First-principles data

At the r2SCAN level, the (1 0 0) facet of tetragonal ordered HgSe0.8Te0.2 (space group I-4m2, tetragonal) (d_slab = 8.8 Å) shows a surface energy per unit area of 0.16 J m⁻².

At the r2SCAN level, the (0 1 0) facet of orthorhombic TaWGe2Si2 (space group Amm2, orthorhombic) (d_slab = 9.3 Å) (remark: doubtful: it includes the strain energy of another functional's geometry) shows a surface energy per unit area of 2.09 J m⁻².

According to r2SCAN, the (11-20) facet of trigonal ordered Cd0.5Zn0.5O (space group P3m1, trigonal) (d_slab = 5.1 Å) (remark: doubtful: it includes the strain energy of another functional's geometry) has a surface energy per unit area of 0.92 J m⁻².

According to r2SCAN, the (11-20) facet of trigonal SrCd2Sb2 (space group P-3m1, trigonal) (d_slab = 7.1 Å) (remark: doubtful: it includes the strain energy of another functional's geometry) has a surface energy per unit area of 0.55 J m⁻².

At the PBEsol level, the (001) surface of C49 TiSi2 (space group Cmcm) (8.9 Å film) shows a surface energy per unit area of 1.91 J m⁻².

At the PBEsol level, the (1 1 0) facet of cubic GaSb (d_slab = 13.0 Å) shows a surface energy per unit area of 0.56 J m⁻².

At the MACE-MPA-0 (machine-learned potential) level, the (0 0 1) facet of orthorhombic NaO4Cl (d_slab = 3.6 Å) shows a surface energy per unit area of 0.20 J m⁻².

According to PET-OMat-S (machine-learned potential), the (1 1 0) facet of orthorhombic Ti2CuAl (space group Pmmm, orthorhombic) (d_slab = 9.2 Å) has a surface energy per unit area of 1.62 J m⁻².